Calculated properties

Within r2SCAN+rVV10, a single Pd adatom on Cu(111) is found to have a shortest adatom–Cu bond length at the global-minimum site of 2.43 angstrom, a height above the topmost atom of the clean surface at the most stable adsorption site of 1.89 angstrom, a net Bader charge at the lowest-energy adsorption site of -0.20 e, an adatom local spin magnetic moment, magnitude, by Hirshfeld analysis at the energetically most favourable site of 0.00 Bohr magnetons and a ΔE$_{hcp}$-fcc of 0.032 eV.